cyclo[CH2CH2CH2CH2CH2]* + * → cyclo[CH2CH2CH2CH2CH]* + H* on TiN(100) (N/Ti-terminated) by r2SCAN+rVV10//rev-vdW-DF2 (remark: the same calculation in rev-vdW-DF2 missed its lab check) → activation barrier from the adsorbed reactant 1.34 eV, energy of the transition state relative to the gas-phase reactant 0.80 eV
product complex of the gas-phase reaction Al(CH3CH(CH3)O)(CH3)2 + Si(NH2)4 → Al(CH3CH(CH3)O)(CH3)(NH2) + Si(CH3)(NH2)3, singlet; second reactant: a molecular model of an amino group; surface modeled: silicon nitride by ωB97X-D3(BJ) → Al-C distance (bond that the reaction breaks) 3.66 Å, Al-C Mayer bond order (bond that the reaction breaks) 0.00, Si-N distance (bond that the reaction breaks) 4.59 Å, Si-N Mayer bond order (bond that the reaction breaks) 0.00, Al-N distance (bond that the reaction forms) 1.81 Å, Al-N Mayer bond order (bond that the reaction forms) 1.17